First-principles data

Within optB88-vdW, YPt4Ag in F-43m is found to have an average DOS within approximately ±0.2 eV of the Fermi level of 0.747 states/eV per atom. AgCuS in P63/mmc was studied in r2SCAN, where its average DOS within approximately ±0.2 eV of the Fermi level equals 0.041 states/eV per atom. ordered Hf0.5Ti0.5Se2 in #10 (-1% biaxial strain in the (100) plane) was studied in r2SCAN, where its average DOS within approximately ±0.2 eV of the Fermi level equals 0.101 states/eV per atom. intermetallic PtZnGa in #189 was studied in LDA, where its average DOS within approximately ±0.2 eV of the Fermi level equals 0.243 states/eV per atom. Within OFR2, intermetallic W2NiAl3 in #166 is found to have an average DOS within approximately ±0.2 eV of the Fermi level of 0.412 states/eV per atom. intermetallic TaMoPt4 in #47 was studied in optB86b-vdW, where its average DOS within approximately ±0.2 eV of the Fermi level equals 0.591 states/eV per atom. Within r2SCAN, W2CrFe in Fm-3m is found to have an average DOS within approximately ±0.2 eV of the Fermi level of 0.497 states/eV per atom, a spin polarization near the Fermi level of 7.87 % and a maximum site-projected spin moment of 2.171 μB. Within LDA, Ga3In2Bi5 in I-4m2 (+1.6% biaxial strain in the (100) plane) is found to have an average DOS within approximately ±0.2 eV of the Fermi level of 0.109 states/eV per atom, an energy relative to the unstrained structure of 3.942 meV/atom and an average in-plane normal stress (+ tensile, − compressive) of 1.160 GPa. Within WC, the tantalum tungsten molybdenum carbide TaW2Mo2C5 in #156 is found to have an average DOS within approximately ±0.2 eV of the Fermi level of 0.284 states/eV per atom. Within r2SCAN+SOC, hexagonal WC in P-6m2 (+3% biaxial strain in the (11-20) plane) is found to have an average DOS within approximately ±0.2 eV of the Fermi level of 0.119 states/eV per atom, an energy relative to the unstrained structure of 51.46 meV/atom and an average in-plane normal stress (+ tensile, − compressive) of 25.32 GPa. Within r2SCAN+rVV10, the yttrium germanide Y3Ge2 in #166 is found to have an average DOS within approximately ±0.2 eV of the Fermi level of 0.988 states/eV per atom. As2 Bi1 Y3 in #164 was studied in PBEsol, where its average DOS within approximately ±0.2 eV of the Fermi level equals 0.240 states/eV per atom, its Hill-averaged shear modulus GH equals 42.43 GPa, its Hill Young's modulus EH equals 107.0 GPa, its elastic stiffness c11 equals 124.6 GPa, its elastic stiffness c12 equals 38.79 GPa and its elastic stiffness c13 equals 57.69 GPa. Within HSE06, B2 In1 O6 Sr1 in #148 is found to have an average DOS within approximately ±0.2 eV of the Fermi level of 0.467 states/eV per atom. ordered Ga2Se0.5Te2.5 in #166 (on the lattice of Sb4SeTe5) was studied in LDA, where its average DOS within approximately ±0.2 eV of the Fermi level equals 0.637 states/eV per atom. Within r2SCAN+SOC, the strontium aluminum tin germanide Sr3Al2SnGe in #44 is found to have an average DOS within approximately ±0.2 eV of the Fermi level of 0.271 states/eV per atom. zirconium digermanide in #180 was studied in WC, where its average DOS within approximately ±0.2 eV of the Fermi level equals 0.432 states/eV per atom. intermetallic PtAu3 in #12 (+2.4% biaxial strain in the (001) plane) was studied in optB88-vdW (remark: doubtful: the average over energy may be far from the value at the Fermi level itself, and can even change the other way), where its average DOS within approximately ±0.2 eV of the Fermi level equals 0.368 states/eV per atom. Within r2SCAN+rVV10, intermetallic TaCoCu4 in #216 (on the lattice of TaIrCu4) (remark: doubtful: the cells may be in different spin or electronic states, so their differences needn't come from the stated change) is found to have an average DOS within approximately ±0.2 eV of the Fermi level of 0.580 states/eV per atom. Experiment gives Sr (Fm-3m) a shear modulus of 6.03 GPa. Experiment gives Sr (fcc, Fm-3m) a Young's modulus of 16 GPa and a Poisson's ratio of 0.28 (polycrystal, derived from measured elastic moduli). strontium in #229 was studied in LDA, where its average DOS within approximately ±0.2 eV of the Fermi level equals 1.000 states/eV per atom, its average electron speed at the Fermi level equals 3.278 10⁵ m/s, its Hill-averaged shear modulus GH equals 8.04 GPa, its Hill Young's modulus EH equals 20.27 GPa, its E − E_fcc equals -5.75 meV/atom and its VRH Poisson's ratio equals 0.261. C1 Ge4 Si1 Sn2 in #42 was studied in PBEsol, where its average DOS within approximately ±0.2 eV of the Fermi level equals 0.051 states/eV per atom. Within LDA (VWN), As1 B1 In1 P1 in #156 is found to have an average DOS within approximately ±0.2 eV of the Fermi level of 0.073 states/eV per atom. strontium digallide in #141 was studied in HSEsol, where its average DOS within approximately ±0.2 eV of the Fermi level equals 0.483 states/eV per atom. Within LDA, ordered Sn0.125Si0.375Ge0.5 in #156 is found to have an average DOS within approximately ±0.2 eV of the Fermi level of 0.105 states/eV per atom. Within r2SCAN+SOC, C1 Si5 in #156 (on the lattice of Ge5C) is found to have an average DOS within approximately ±0.2 eV of the Fermi level of 0.050 states/eV per atom.